DFT results

compound; space group; case; method; remark; result
InAlO3; -; slab cut parallel to the (100) plane, about 10 Å thick, orientation given in the ordered crystal's axes, with sulfur in place of the outermost oxygen; r2SCAN; -; ionization energy 6.90 eV
In4N2PAs; P-42m, No. 111; neutral In-site vacancy (V_In), 32-atom supercell, elemental reference states; OFR2; doubtful: it includes the strain energy of another functional's geometry; formation energy 3.09 eV
Zr3TiMoC5; Cm, No. 8; neutral antisite Mo on the Zr sublattice (Mo_Zr) (site 1 of 3), 30 atoms/cell; r2SCAN; -; density of states within about 0.4 eV of the Fermi level 0.263 states/eV per atom
NaSnF2Br(010); P2_1/m, No. 11; film thickness 6.1 Å; PBEsol; -; surface energy 0.22 J/m2
Zr3Ir2PdAl3; -; slab cut parallel to the (10-10) plane, about 12 Å thick, orientation given in the ordered crystal's axes, with tantalum in place of the outermost zirconium; LDA; -; calculated band gap 0.00 eV
CaSc2Cu9; C2/m, No. 12; neutral Sc-site vacancy (V_Sc), 36-atom supercell, elemental reference states; r2SCAN; -; formation energy 1.81 eV
Co2Ni3Cu; P-3m1; (0001) surface, 18.2 Å film; PBEsol; -; surface energy 2.10 J/m2
TaSi3C4; Amm2, No. 38; neutral Ta-site vacancy (V_Ta), 32-atom supercell, elemental reference states; r2SCAN; -; formation energy 2.19 eV